DFT results

## Si4GeCSn2 in Pm
PBEsol results
remark: doubtful: the cell and its end members may not have kept one structure
mixing enthalpy with respect to P2/m Si₂GeSn and P2/m Si₂CSn: 72.05 meV/atom